Simulation summary

Crystal; Symmetry; Functional; Remark; Magnetic moment per atom [Bohr magnetons per atom]
LiYH4; P2/c; r²SCAN; -; 0.00
B11C12N9; Pm; r²SCAN; -; 0.00
Mo4GaC3; P63/mmc; r²SCAN; -; 0.00
Ti3ZnC; Pm-3m; r²SCAN; -; 0.00
Li2IrO3; C2/c; r²SCAN; -; 0.00
La47ScNi15N; Cm; r²SCAN; the magnetic order is undecided; 0.04
CuGa2O4; P2_1/m; r2SCAN+U+rVV10; -; 0.00
YBiMg6O9; P2_1/m; r2SCAN+U; -; 0.00